* bulk diffusion of Ta in fcc Cu: PBEsol (remark: the same calculation in r2SCAN missed its lab check) Em of the substitutional Ta–Cu vacancy pair 0.75 eV